At the HSE06-D3(BJ)//r2SCAN+rVV10 level, the etch step (*O)SiF3 + HBr(g) → *OH + SiBrF3(g) (HBr breaking the last Si-O back bond; once the site has reacted with 2 HF) on a-SiO2 surface with OH coverage of 4.1 nm⁻² (Si center with bond distances of 1.56, 1.57 and 1.57 Å to F and 1.60 Å to O before reaction, 1.60 Å bond cleaved, 1.45 nm² simulation cell) (remark: one patch of a glass that a learned potential made; one site of one small amorphous model; the surface is metastable, as it has a lower form) shows a calculated HOMO–LUMO gap of the thin slab before the step, including surface states of 7.52 eV, a vacuum-referenced highest occupied eigenvalue of the slab prior to the step of -9.15 eV, a vacuum-referenced lowest unoccupied eigenvalue of the slab prior to the step of -1.62 eV, a calculated thin-slab band gap including surface states at the transition state of 5.95 eV, a calculated thin-slab E_gap incl. surface states after reaction and desorption of any volatile product of 7.34 eV and a highest occupied eigenvalue of the reacted slab, referenced to the vacuum level, with no gas-phase products present of -8.91 eV.
According to rev-vdW-DF2, the band of the Si-N stretch of N bonded to two C, Hf and Si (mixed with the skeletal bend at N bonded to two C, Hf and Si; symmetric Si-C stretch of CH3 bonded to Si; one mode per cell) at the reacting site after the step O-H* + SiMe2(NMe2)2 → O-SiMe2(NMe2)* + HNMe2 on HfO2(-111) (monoclinic, hydroxylated, terminal OH 2.3/nm², bridging OH 2.3/nm²) (cell covering 1.3 square nanometres) (remark: not checked against measurements; the product may have lower forms) has an integrated IR absorption intensity per cell, polarised along the surface normal of 11 km/mol.